Computed values

With SevenNet-0 (machine-learned potential), we obtain for WNi3 [P63/mmc] an E_form of -0.18 eV/atom.
With PBEsol, we obtain for H substituting for O (4-fold site) in Ba2UCuO6 [I4/m] (1 in 18) a length of lattice vector a of 5.721 Å, a unit cell dimension c of 8.941 Å, a mean dopant-site bond length (CN = 2) of 2.000 Å and a relative variation of the volume per atom of 0.590 %.